DFT results

## palladium zinc silicide (Pd5Zn2Si) (#55)
HISS results
density of states within about 0.4 eV of the Fermi energy: 0.205 states/eV per atom

## HoNi4Au (F-43m), Lu substituting for Ho, 1 in 4
DFT-HSE06 results
remark: doubtful: the cell isn't fully relaxed
density of states within about 0.4 eV of the Fermi energy: 0.614 states/eV per atom
near-E_F spin polarization: -70.41 %
total spin magnetic moment of the cell: 18.62 Bohr magnetons
highest spin magnetic moment among all atomic sites: 3.649 Bohr magnetons

## iron cobalt boride (Fe5Co3B8) (#25)
DFT-PBEsol results
density of states within about 0.4 eV of the Fermi energy: 0.714 states/eV per atom
near-E_F spin polarization: -29.98 %
shear modulus (VRH average): 147.3 GPa
polycrystalline Young's modulus (Hill): 381.8 GPa
highest spin magnetic moment among all atomic sites: 1.201 Bohr magnetons
Poisson's ratio (Voigt–Reuss–Hill average): 0.296

## intermetallic Sr4GaBi (#15), lead atom occupying a bismuth lattice site (Pb_Bi), 1 in 4
DFT-PBEsol results
density of states within about 0.4 eV of the Fermi energy: 0.774 states/eV per atom

## intermetallic IrRh4Al5 (#123), neutral rhodium vacancy (V_Rh) (site 1 of 2), 40-atom cell
DFT-r2SCAN results
density of states within about 0.4 eV of the Fermi energy: 0.258 states/eV per atom

## RhPdNi2Ge2 (P4mm), neutral Pd-on-Ge antisite (next to 4 Ni, 4 Pd and 1 Rh), 24-atom cell
DFT-r2SCAN results
density of states within about 0.4 eV of the Fermi energy: 0.690 states/eV per atom

## Rh6BSn4 (#194), gallium atom occupying a boron lattice site (Ga_B), 1 in 4
MS-B86bl results
density of states within about 0.4 eV of the Fermi energy: 0.303 states/eV per atom

## silver bismuth antimonide (Ag4BiSb) (#216), tin atom occupying a bismuth lattice site (Sn_Bi), 1 in 4
DFT-r2SCAN results
remark: doubtful
density of states within about 0.4 eV of the Fermi energy: 0.371 states/eV per atom